Calculated properties

Task: estimate the GGA-PBEsol result for Pd<sub>2</sub>AuAl (P4/mmm).
Answer: lowest q = 0 optical phonon frequency ν<sub>opt</sub> (minus sign if imaginary) 91.66 cm⁻¹

Q: What does HSE give for CsMnBiCl<sub>6</sub> (P312)?
A: The magnetization M is 0.56 μB/atom.

Task: estimate the rev-vdW-DF2 result for NbMo<sub>3</sub>Se<sub>6</sub>Te<sub>2</sub> (P3m1) (remark: doubtful: the average over energy may be far from the value at the Fermi level itself, and can even change the other way).
Answer: average DOS within approximately ±0.4 eV of the Fermi level 0.278 states/eV per atom

Task: estimate the r²SCAN result for ordered Cd<sub>0.6</sub>Hg<sub>0.4</sub>S<sub>0.8</sub>Te<sub>0.2</sub> (Imm2) (remark: doubtful: the gap is so narrow that the bands may be inverted).
Answer: hole eff. mass (directional harmonic avg.) 0.150 m0

Task: estimate the MS-PBEl result for CSi<sub>4</sub> (Imm2) (+4.5% biaxial strain in the (001) plane) (remark: doubtful: the k-mesh, or the interpolation on it, may be too coarse).
Answer: average DOS within approximately ±0.2 eV of the Fermi level 0.034 states/eV per atom

Q: What does rVV10 give for neptunyl fluoride (R-3m) (+2% uniaxial strain along [11-20])?
A: The magnetization M is 0.20 μB/atom.

Q: What does DFT-LDA give for MnCo<sub>7</sub> (P-6m2) (remark: doubtful)?
A: The elastic constant C<sub>13</sub> is 140.7 GPa, the elastic constant C<sub>33</sub> is 517.6 GPa, the elastic constant C<sub>44</sub> is 126.6 GPa, the maximum local spin moment is 1.616 μB, the MAE (positive for easy axis) is -0.003 meV per atom and the magneto-crystalline anisotropy energy (MAE) per volume (positive values favour an easy axis) is -0.054 MJ/m³.

Task: estimate the mTASK result for Pb<sub>3</sub>STe<sub>2</sub> (Immm) (-1.5% biaxial strain in the (010) plane) (remark: doubtful).
Answer: average electron effective mass 0.19 m0

Task: estimate the GGA-PBEsol result for ordered CuInSe<sub>1.75</sub>S<sub>0.25</sub> (Imm2).
Answer: cell volume per atom 23.7 A^3/atom

Q: What does r²SCAN give for ordered BaSi<sub>0.25</sub>Ge<sub>0.75</sub> (Cm) (-0.8% uniaxial strain along [010])?
A: The average DOS within approximately ±0.2 eV of the Fermi level is 0.283 states/eV per atom, the elastic strain energy is 0.385 meV per atom and the applied uniaxial stress (σ > 0 for tension) is -0.473 GPa.

Task: estimate the r²SCAN+SOC result for Ta3V4 (I4/mmm).
Answer: calculated E<sub>g</sub> 0.00 eV

Task: estimate the r²SCAN+D3(BJ) result for C<sub>6</sub>H<sub>4</sub>BCl<sub>3</sub>N<sub>2</sub>Se (C2/m) (at 4.5 GPa).
Answer: maximum first-shell bond length around carbon 1.435 Å and ΔV/V -17.34 %

Q: What does r²SCAN+rVV10 give for Y<sub>2</sub>IrNi<sub>3</sub> (R-3m)?
A: The average DOS within approximately ±0.2 eV of the Fermi level is 0.883 states/eV per atom.

Task: estimate the r²SCAN result for Ag<sub>12</sub>Ga<sub>3</sub>Au (Fmm2).
Answer: E<sub>f</sub> -0.01 eV atom⁻¹

Q: What does GGA-PBEsol give for Al<sub>4</sub>NbC<sub>5</sub> (I4/m)?
A: The average DOS within approximately ±0.2 eV of the Fermi level is 0.517 states/eV per atom.

Task: estimate the rMS-RPBEl result for YFeGa (P4/nmm) (+1% biaxial strain in the (110) plane).
Answer: average DOS within approximately ±0.2 eV of the Fermi level 0.601 states/eV per atom, elastic strain energy 1.969 meV per atom and average of the two in-plane principal stresses (tension taken as positive) 1.793 GPa

Q: What does r²SCAN+D3(BJ) give for CS2 (Pbcn) (at 0.5 GPa)?
A: The hole eff. mass (directional harmonic avg.) is 1.079 m0.

Q: What does GGA-PBEsol give for ordered Zr<sub>5</sub>Mo<sub>0.5</sub>W<sub>0.5</sub> (P-1)?
A: The average DOS within approximately ±0.4 eV of the Fermi level is 1.323 states/eV per atom.

Q: What does r²SCAN+rVV10 give for SnSTe (Cm)?
A: The E<sub>f</sub> is -0.19 eV atom⁻¹.

Q: What does GGA-PBEsol give for URuGa<sub>5</sub> (P4/mmm) (remark: not the ground state)?
A: The E<sub>f</sub> is -0.33 eV atom⁻¹.

Q: What does r²SCAN+rVV10 give for BaCoC<sub>2</sub>O<sub>6</sub> (R-3m) (spins ferromagnetic) (remark: doubtful: it includes the strain energy of another functional's geometry)?
A: The E<sub>f</sub> is -1.91 eV atom⁻¹.

Q: What does PET-OMat-S (machine-learned potential) give for Pt<sub>3</sub>PdGe<sub>4</sub> (Pm)?
A: The E<sub>f</sub> is -0.47 eV atom⁻¹.

Q: What does r²SCAN give for NbWGe<sub>2</sub>Si<sub>2</sub> (C2/m) (at 10 GPa)?
A: The a-axis length is 8.643 Å, the lattice constant b is 3.242 Å, the unit-cell parameter c is 6.499 Å, the calculated density is 9.390 g/cc, the average nearest-neighbor distance is 2.630 Å and the minimum first-shell coordination distance d<sub>min</sub> of Nb is 2.679 Å.

Q: What does r²SCAN give for Na2UF6 (P321, #150)?
A: The E<sub>f</sub> is -3.61 eV atom⁻¹.

Task: estimate the r²SCAN result for TaNbC2 (C2/m) (R-3m order).
Answer: calculated density 11.04 g/cc and average nearest-neighbor distance 2.228 Å

Task: estimate the r²SCAN result for NiAg2CuSn4 (C2/m).
Answer: calculated density 8.310 g/cc, average nearest-neighbor distance 2.626 Å, a-axis length 12.99 Å, lattice constant b 4.159 Å, unit-cell parameter c 7.229 Å and conventional unit-cell parameter β 123.7 deg

Task: estimate the GGA-PBEsol result for ordered Hg<sub>0.5</sub>Zn<sub>0.5</sub>Se (Ima2).
Answer: energy relative to the R3m ordering -6.864 meV per atom

Task: estimate the GGA-PBEsol result for Ni3Co4Ga (P4/mmm).
Answer: calculated density 9.328 g/cc, average nearest-neighbor distance 2.442 Å, a-axis length 3.454 Å, unit-cell parameter c 7.186 Å and average of the 8 shortest interatomic distances from the Ni site 2.460 Å

Q: What does HSEsol give for ordered In<sub>0.5</sub>Al<sub>0.5</sub>As<sub>0.5</sub>Sb<sub>0.5</sub> (Pmmn)?
A: The average DOS within approximately ±0.2 eV of the Fermi level is 0.305 states/eV per atom.

Q: What does PET-MAD-S 1.6+D3(BJ) (machine-learned potential) give for C4H8N2O2Se (P-1) (+0.5% biaxial strain in the (010) plane)?
A: The cell volume per atom is 9.7 A^3/atom.

Task: estimate the PET-OMat-S (machine-learned potential) result for CoNi4Si10 (C2/m) (-2% uniaxial strain along [001]).
Answer: cell volume per atom 13.0 A^3/atom

Task: estimate the TPSSh result for vanadium tetrafluoride (P2<sub>1</sub>/c) (spins alternating (001) planes).
Answer: magnetization M 0.00 μB/atom